First-principles data

orthorhombic B4N3P (space group Pmm2, no. 25) was studied in GFN1-xTB (tight binding) (remark: doubtful), where its harmonic mean of the directional hole effective masses equals 0.534 m0.
monoclinic SnSSe (space group Cc, no. 9) (uniaxially strained by +0.8% along [010]) was studied in DFT (LDA) (remark: doubtful), where its harmonic mean of the directional hole effective masses equals 0.507 m0.